Computed values

initially bare α-Al2O3(0001), then modified (O replaced by 2 Cl: 2.9 per nm²), recoil ejection of AlCl from the surface, kick along the outward normal to the group fragment of 1 Al and 1 Cl as a whole with ligands that it shared with its neighbours, which has 3 Al-O and 1 Cl-Al bonds to the surface and whose Al lies 2.31 Å below the highest atom, 1.37 nm² cell at 0 K, one trajectory after a recoil of 22.56 eV | r2SCAN molecular dynamics | magnetic moment within the fragment of 1 Al and 1 Cl's atomic spheres (at 60.58 fs) 0.42 μB | magnetic moment within the fragment of 1 Al and 1 Cl's atomic spheres (at 72.69 fs) 0.41 μB | magnetic moment within the fragment of 1 Al and 1 Cl's atomic spheres (at 85.25 fs) 0.37 μB | magnetic moment within the fragment of 1 Al and 1 Cl's atomic spheres (at 96.45 fs) 0.34 μB